Calculations on ScRh2PtB [P4/mmm] with PET-OMat-S (machine-learned potential) yield a lowest optical phonon at the zone centre (negative if imaginary) of 85.25 cm⁻¹. Calculations on monoclinic calcium palladium fluoride CaPdF5 [C2/c, monoclinic] with DFT (r2SCAN) yield a lowest optical phonon at the zone centre (negative if imaginary) of 21.29 cm⁻¹. With PBEsol+SOC, we obtain for tetragonal CaCuTeF [P4/nmm, tetragonal] ((001) in-plane biaxial strain of +0.75%) a lowest optical phonon at the zone centre (negative if imaginary) of 34.84 cm⁻¹. Calculations on rhombohedral Ge2Bi2Se5 [R3m, rhombohedral] with r²SCAN+rVV10 yield a lowest optical phonon at the zone centre (negative if imaginary) of 25.85 cm⁻¹. With DFT (PBEsol), we obtain for trigonal Ga2B6N5P3 [P3m1, trigonal] a lowest optical phonon at the zone centre (negative if imaginary) of 81.63 cm⁻¹. With MACE-MPA-0 (machine-learned potential), we obtain for cubic Ru-Cu-Zn-Sn compound RuCuZnSn [F-43m, cubic] a lowest optical phonon at the zone centre (negative if imaginary) of 119.8 cm⁻¹. Calculations on tetragonal calcium cobalt silicide CaCo2Si2 [I4/mmm, tetragonal] (+2.4% biaxial strain in (001), no Poisson relaxation) with DFT (PBEsol) yield a lowest optical phonon at the zone centre (negative if imaginary) of 198.4 cm⁻¹. Calculations on monoclinic ordered HfS1.5Se0.5 [Pm, monoclinic] (-2.25% biaxial strain in (100), no Poisson relaxation) with rVV10 yield a lowest optical phonon at the zone centre (negative if imaginary) of 57.04 cm⁻¹.